DFT results

- bare copper(110), reaction BuSH → SBu* + H* (by S-H scission; BuSH = butanethiol), 1.08 nm² cell, gas at 10 Pa: transition-state theory on rev-vdW-DF2//r²SCAN+rVV10 (remark: this method missed its lab check on sticking probabilities; assumes that the H is carried off) common logarithm of the net per-site reaction rate in s⁻¹ at 150 °C, competition from other reactions ignored 4.4, common logarithm of the net per-site reaction rate in s⁻¹ at 250 °C, competition from other reactions ignored 4.4, common logarithm of the net per-site reaction rate in s⁻¹ at 350 °C, competition from other reactions ignored 4.3, common logarithm of the net per-site reaction rate in s⁻¹ at 450 °C, competition from other reactions ignored 4.3
- wurtzite GaN with 4.17% Er on the cation sublattice, stress-free, one quasi-random Ga46Er2N48 cell: r²SCAN+rVV10 average Bader charge of Ga 1.66 e, average Bader charge of Er 1.93 e, average Bader charge of N -1.67 e
- the aqueous equilibrium [Ga(H2O)6]³⁺ + C2H4N4 ⇌ [Ga(C2H4N4)(H2O)5]³⁺ + H2O, ligand, in any protonation state: 3-amino-1,2,4-triazole: r²SCAN-D4/SMD//B3LYP-D4 with 12 explicit outer waters (remark: the same calculation in ωB97M-V/SMD missed its lab check; the method's mean absolute error on like measurements is 1.9 log units) log10 of the complex formation constant at 25 °C 4.2
- amorphous Ga-Zn oxide (Ga:Zn = 1:2), Zn atom (neighbours O at 1.95, 2.02, 2.03 and 2.06 Å; nearest metal Zn at 3.02 Å; 4.21 Å from the defect) at an O vacancy (charge +1; the missing O was bonded to 1 Ga and 2 Zn; nearest metals Ga at 1.8 Å, Zn at 2.1 Å, Zn at 2.3 Å, Zn at 3.2 Å and Ga at 3.4 Å): LAK on r²SCAN geometries (remark: a learned potential made the glass; it may ionize in a larger cell; this form is never the stable one in HSE06) s-channel spin population in the atom's projector augmented-wave sphere 0.008 electrons, p-electron spin moment of the atom within its PAW sphere 0.003 electrons, on-site d spin population (PAW sphere) 0.001 electrons
- clean TiN(100) surface, reaction [C5H7O2]* + RuCp2 → C5H5* + [C5H7O2]Ru(C5H5)* (RuCp2 = bis(cyclopentadienyl)ruthenium) at a full inhibitor layer of acetylacetone (enol) (bound by Hacac → C5H7O2* + ½ H2; 3.4 per nm²), 1.78 nm² cell: r²SCAN+rVV10 (remark: not checked against measurements; from a constrained structure, not a true saddle) transition-state energy referenced to the reactants at infinite separation 5.47 eV, activation energy E<sub>a</sub> referenced to the adsorbed state 6.06 eV
- O⁺ fragment ion production via e⁻ + AsOF → AsF + O⁺ + 2e⁻ in the gas phase: PBE0-D3(BJ)//ωB97X-D3(BJ) (remark: not checked against measurements) thermodynamic threshold (T = 0 K) 19.13 eV
- cubic carbon [Fd-3m, #227], magnesium-arsenic pair (MgC–AsC), in its lowest form at each charge: HSE06 hybrid DFT relaxation volume for q = -1, E<sub>F</sub> at the VBM 19.7 Å^3, charge-state -1 relaxation volume, Fermi level pinned to the conduction band edge 18.8 Å^3, gradient of formation energy against tensile biaxial strain, (001) plane, charge -1, p-type limit (E<sub>F</sub> at VBM) -1017 meV/%, strain sensitivity of the defect formation energy under [110] uniaxial tensile stress, signed minimum over orientations (q = -1, Fermi level at VBM) -608 meV/%, maximum strain derivative of the defect formation energy over orientations, uniaxial tension along [110], charge state -1, Fermi level at the VBM -399 meV/%
- non-crystalline RuO<sub>2</sub> skin on Ru(0001) carrying 3.8 OH groups per nm² (native oxide of ruthenium, modelled), reaction MoCl5 → MoCl4* + Cl* at a full inhibitor layer of (dimethylamino)trimethylsilane (bound by SiMe3(NMe2) + H* → SiC3H9* + C2H7N; 2.5 per nm²), 1.57 nm² cell: r²SCAN+rVV10 (remark: one patch of a glass that a learned potential made) atoms-in-molecules (AIM) charge of the reacting Ru atom at the transition state 1.27 e, atoms-in-molecules (AIM) charge of the reacting Mo atom at the transition state 1.89 e, atoms-in-molecules (AIM) charge of the reacting Cl atom at the transition state -0.54 e
- ligand exchange between [Hf(O<sub>2</sub>)(OH)<sub>4</sub>(H<sub>2</sub>O)]²⁻ and H<sub>2</sub>O<sub>2</sub> in water (yielding [Hf(HO<sub>2</sub>)(O<sub>2</sub>)(OH)<sub>3</sub>(H<sub>2</sub>O)]²⁻ + H<sub>2</sub>O), ligand, in any protonation state: peroxide: ωB97M-V/SMD//B3LYP-D4 with 12 explicit outer waters plus a DLPNO-CCSD(T) correction found without them (remark: not checked against measurements, and ωB97M-V/SMD's mean absolute error on binding constants is 1.8 log units) log_10 K (25 °C) 2.6
- Ir_3/AlN(10-10) (clean surface), unreacted with the surface: rev-vdW-DF2 (remark: the same calculation in r2SCAN+rVV10 missed its lab check) energy of the heaped or upright form less the flat-lying form 1.38 eV
- bare Rh(111), Si atom (bonded to N and 3 C) of intact adsorbed SiMe3(NMe2), coverage 1.01 per nm²: RPBE ΔSCF on r²SCAN+rVV10 geometries (remark: its lab check passed, but had no case like this; the hole is probably overscreened in this small cell) binding energy E<sub>b</sub> of the silicon 2p3/2 level with respect to the Fermi energy after calibration to one experimental line 100.98 eV
- BH<sub>3</sub>* dissociation to BH<sub>2</sub>* + H* on F/Ru(0001) with 11.8 F atoms/nm², 1.02 nm² cell: RPBE//rev-vdW-DF2 (remark: not checked against measurements) energy change of the surface reaction, each species adsorbed on its own 0.48 eV
- α-cristobalite SiO<sub>2</sub>(101) with 4.9 Q³ silanols/nm², N atom (in C10H29N4Ta; bonded to 2 C and Ta) of reacted Ta(NtBu)(NMe2)3 (turned into C10H29N4Ta (with H2 from the slab, on O)), coverage 0.61 per nm²: PBEsol ΔSCF on r²SCAN+rVV10 geometries (remark: not checked against measurements; other products may be lower) core-level N 1s binding-energy shift (relative to N bonded to 2 C and Ta in gaseous Ta(NtBu)(NMe2)3) 0.82 eV
- amorphous InGaZnO4 of low density (4.75 g/cm³), O atom (bonded to 1 In, 1 Ga and 1 Zn; 2.91 Å from the defect) at interstitial H (charge -1; as a hydroxyl; nearest metals Zn at 2.4 Å, In at 2.5 Å, Zn at 2.5 Å, Zn at 2.9 Å and Ga at 3.1 Å): r2SCAN meta-GGA (remark: not checked against measurements; a learned potential made the glass; metals trap two of the electrons, and in HSE06 such forms are almost never as stable as charge +1; without the cell's charged background, about 0.2 eV higher per unit of positive charge; with the core hole its sign may differ) initial-state O 1s core-level binding energy shift relative to the O average in the defect-free film -0.52 eV, initial-state O 1s core-level shift (CLS) from the same atom's binding energy in the pristine structure 0.06 eV
- the gas-phase dissociation SiH2ClI⁺ → SiH2Cl + I⁺: ωB97M-V//ωB97X-D3(BJ) (remark: not checked against measurements) 0 K dissociation energy 3.81 eV
- amorphous In-Ga-Zn oxide (In:Ga:Zn = 2:1:1), O atom (bonded to 1 In, 2 Ga and 1 Zn at 1.85 to 2.24 Å), defect-free, quenched sample 2: LAK on r²SCAN geometries (remark: such values missed their lab check; a learned potential made the glass) oxygen-17 quadrupolar coupling C_Q 2.61 MHz